First-principles data

## RuCl2(OH) + Cl⁺ + 2e⁻ channel in the electron ionization of gas-phase RuCl3(OH)
r2SCAN-D4//ωB97X-D3(BJ) results
remark: not checked against measurements; a ground state's spin is unsure
thermochemical onset at 0 K: 15.70 eV

## bare (0001) face of ruthenium, inhibitor layer of pivalic acid (bound by tBuCOOH → C5H9O2* + ½ H2), A = 1.57 nm², θ = 0.6 molecules nm⁻²
r2SCAN+rVV10 results
work function: 4.69 eV

## CoSi (space group P2_13, no. 198), Ag_Si
RPBE results
remark: not checked against measurements; it's magnetic in only some functionals
formation energy relative to the most stable Ag site in the extreme Co-rich limit, where a native defect has zero formation energy: 0.00 eV
formation energy relative to the most stable Ag site in the extreme Si-rich limit, where a native defect has zero formation energy: 1.68 eV
defect formation energy relative to the lowest-energy Ag site, with chemical potentials halfway between their extremes: 0.00 eV

## gas-phase dissociative electron attachment e⁻ + RhCp(CO)(CNMe) → RhCp(CNMe)⁻ + CO, CNMe: methyl isocyanide
r2SCAN-D4//ωB97X-D3(BJ) results
remark: not checked against measurements
thermochemical onset at 0 K: 1.34 eV

## sinoite (Si2N2O), V_N, charge -2, spin 1/2, about C1 symmetry, nucleus: Si with 1 O at 1.69 Å, 2 N at 1.77 to 1.80 Å and 1 Si at 2.37 Å, 2.37 Å from the atom with the most spin
HSE06 results
remark: the isotropic part lacks core polarization
weakest principal silicon-29 hyperfine coupling: -55.5 MHz
intermediate-magnitude principal value of the ²⁹Si hyperfine tensor: -61.7 MHz
silicon-29 hyperfine interaction along the principal axis of strongest coupling: -98.9 MHz

## bare (110) face of molybdenum, reaction MoO2Cl2 → MoO2Cl* + Cl* at a full inhibitor layer of trimethylamine (bound by NMe3 → C3H8N* + ½ H2; 3.3 per nm²), supercell area of 1.54 nm²
rev-vdW-DF2//r2SCAN+rVV10 results
remark: not checked against measurements
energy of the adsorbed products relative to the separated reactants: -3.76 eV

## O-covered Ir(111) (0.25 ML, fcc sites, 2×2), C atom (in CO; bonded to O, and to Ir of the surface) of reacted COS (split into CO (on Ir) and S (on Ir)), adsorption density 0.98 nm⁻²
PBEsol ΔSCF on r2SCAN+rVV10 geometries results
remark: its lab check passed, but had no case like this; other products may be lower
C 1s core-electron binding energy (CEBE) from EF on a scale anchored to one measured line: 286.12 eV

## Ir(CO)* ⟶ Ir* + CO* dissociation on the mixed Al/Ir-terminated (110) facet of IrAl
harmonic transition-state theory on rev-vdW-DF2 results
remark: this method missed its lab check on barriers
log10 of the forward rate coefficient in s⁻¹ at 200 °C: 5.6
log10 of the forward rate coefficient in s⁻¹ at 300 °C: 6.8
log10 of the forward rate coefficient in s⁻¹ at 400 °C: 7.7
log10 of the reverse reaction rate per site in s⁻¹ at unit coverages and 300 °C: 8.3